r²SCAN run on HfZr2N4 (#36) finished: average volume per atom = 12.1 A^3/atom
r²SCAN+U+rVV10 run on MgV5O10 (#1), (221) facet (remark: may be polar) finished: surface energy γ = 1.08 J/m^2
r²SCAN run on ordered Hf0.2Zr0.8C (#166) finished: bulk modulus = 234 GPa
r²SCAN run on BaRh5P2 (#71), (103) facet finished: work function φ = 3.80 eV
r²SCAN+rVV10 run on AuInSe2 (Fdd2) finished: volumetric mass density = 7.19 g/cm3, energy relative to the most stable decomposition products = 76 meV atom⁻¹, E_coh = 3.31 eV atom⁻¹
RPBE run on Pd5Sn (#67), (011) facet finished: surface energy γ = 1.08 J/m^2
r²SCAN run on Hf24MnGe15 (Imm2) finished: G = 90 GPa, Young's modulus E = 222 GPa
HSE06 run on AgCu3In4Te8 (#1) finished: HSE06 hole complexity factor = 1.5, hole mass mh along the lowest-mass direction with the HSE06 hybrid functional = 0.41 m_e, largest principal hole effective mass (HSE06) = 0.44 m_e, minimum same-k energy spacing between the topmost valence band and the next near the valence band maximum in HSE06 = 0.01 eV, assured HSE06 complexity factor for holes = 1.5, assured HSE06 hole DOS effective mass = 0.54 m_e